Computed values

Within PBEsol, In-site Ga (GaIn) (site 1 of 2) in orthorhombic InSb [Cmcm, orthorhombic] (16.7% Ga doping) (remark: doubtful: it relaxed to a cell whose proportions differ from the given one's by over 8%) is found to have a density of states within about 0.4 eV of the Fermi level of 0.408 states/eV per atom. A neutral H interstitial in ScInTe2 [R3m] (28-atom cell) was studied in HSE12s, where its density of states within about 0.4 eV of the Fermi level equals 0.090 states/eV per atom. Within r2SCAN, tetragonal GaInNi6 [P4/mmm, tetragonal] is found to have a density of states within about 0.4 eV of the Fermi level of 0.711 states/eV per atom, a spin polarisation near the Fermi level of -48.83 % and a largest spin moment on one atom of 0.438 μB. monoclinic PdNiY2Si [Cm, monoclinic] was studied in HSE03, where its density of states within about 0.4 eV of the Fermi level equals 0.525 states/eV per atom. A neutral vacancy on the Sc sublattice (VSc) (site 2 of 5) in orthorhombic Sc5Te2 [Cmcm, orthorhombic] (calculated in a cell of 28 atoms) was studied in r2SCAN+SOC, where its density of states within about 0.4 eV of the Fermi level equals 0.900 states/eV per atom. Within HISS, a neutral Sb antisite on the Ti site (SbTi) in hexagonal Ti2Hf3Sb3 [P6_3/mcm, hexagonal] (calculated in a cell of 32 atoms) is found to have a density of states within about 0.4 eV of the Fermi level of 0.555 states/eV per atom. A neutral vacancy on the Pd sublattice (VPd) (4-fold site) in tetragonal Pd3RhCa2Ge4 [P-4m2, tetragonal] (calculated in a cell of 40 atoms) was studied in mBEEF, where its density of states within about 0.4 eV of the Fermi level equals 0.432 states/eV per atom. A neutral vacancy on the Ba sublattice (VBa) (9-fold site) in tetragonal Bi5Ba8Se [I-4, tetragonal] (calculated in a cell of 28 atoms) was studied in LDA, where its density of states within about 0.4 eV of the Fermi level equals 0.759 states/eV per atom. W substituting for Mo (site 3 of 3) in Mo3Rh5 [Amm2] (1 in 12) was studied in vdW-DF2, where its density of states within about 0.4 eV of the Fermi level equals 0.818 states/eV per atom. Within PBEsol, Hf substituting for Ti (site 1 of 2) in TaTi3C4 [Cmmm] (1 in 12) is found to have a density of states within about 0.4 eV of the Fermi level of 0.246 states/eV per atom. Within r2SCAN+rVV10, Zr-site Hf (HfZr) (next to 6 Au and 4 Pt) in tetragonal Au3PtZr2 [P4mm, tetragonal] (1 of 8 replaced) is found to have a density of states within about 0.4 eV of the Fermi level of 0.363 states/eV per atom. Within SCAN+rVV10, Sr4Mg4Ga3Sn [Pm] is found to have a density of states within about 0.4 eV of the Fermi level of 0.575 states/eV per atom. A neutral C interstitial in MgLaSn [P63/mmc] (36-atom cell) was studied in PBEsol, where its density of states within about 0.4 eV of the Fermi level equals 0.499 states/eV per atom. Within r2SCAN, trigonal TiNb2Ba3O9 [P-3m1, trigonal] is found to have a density of states within about 0.4 eV of the Fermi level of 0.242 states/eV per atom. A neutral C-on-Si antisite (site 2 of 2) in TiMoSi2C4 [P3m1] (32-atom cell) was studied in PBEsol, where its density of states within about 0.4 eV of the Fermi level equals 0.369 states/eV per atom. rhombohedral Ge2Si7C [R3m, rhombohedral] was studied in GFN1-xTB (tight binding), where its density of states within about 0.4 eV of the Fermi level equals 0.092 states/eV per atom. Within SG4, a neutral vacancy on the Al sublattice (VAl) in rhombohedral Al2Ti4HfC3 [R-3m, rhombohedral] (calculated in a cell of 40 atoms) is found to have a density of states within about 0.4 eV of the Fermi level of 0.426 states/eV per atom. Within PBEsol, a neutral vacancy on the Ba sublattice (VBa) in rhombohedral Ag3BaTe3 [R-3, rhombohedral] (calculated in a cell of 28 atoms) is found to have a density of states within about 0.4 eV of the Fermi level of 0.699 states/eV per atom. Zn substituting for Al in Pt2PdAl [P4/mbm] (1 in 8) was studied in MS-PBEl, where its density of states within about 0.4 eV of the Fermi level equals 0.592 states/eV per atom. Within LDA, Ni-site Cr (CrNi) in delta-Ni2Al3 [P-3m1, trigonal] (1 of 12 replaced) is found to have a density of states within about 0.4 eV of the Fermi level of 0.370 states/eV per atom, a spin polarisation near the Fermi level of -5.05 %, a net spin moment of the cell of 2.552 μB and a largest spin moment on one atom of 2.133 μB. A neutral Ni vacancy in Mo6PtNi [P4/mmm] (32-atom cell) was studied in r2SCAN, where its density of states within about 0.4 eV of the Fermi level equals 0.867 states/eV per atom. Within vdW-DF-C09, a neutral O interstitial (O_i) in tetragonal Pt2YLa2 [P4/mbm, tetragonal] (calculated in a cell of 30 atoms) is found to have a density of states within about 0.4 eV of the Fermi level of 0.895 states/eV per atom. diamond-cubic Ge was studied in PBEsol, where its density of states within about 0.4 eV of the Fermi level equals 0.037 states/eV per atom. Within PBEsol, a neutral Zn vacancy in Sc4Pt2AgZn [R-3m] (32-atom cell) is found to have a density of states within about 0.4 eV of the Fermi level of 0.729 states/eV per atom.